Crystal; Symmetry; Case; Method; N↑ − N↓ summed over all Ge atoms [electrons]; N↑ − N↓ summed over all N atoms [electrons]; N↑ − N↓ summed over all Si atoms [electrons]
diamond-cubic Ge; Fd-3m; N on Ge's site next to Si on Ge's site, at the measured lattice, charge 0, spin 1/2, about Cs symmetry; r2SCAN on HSE06 geometries; 0.89; 0.09; 0.01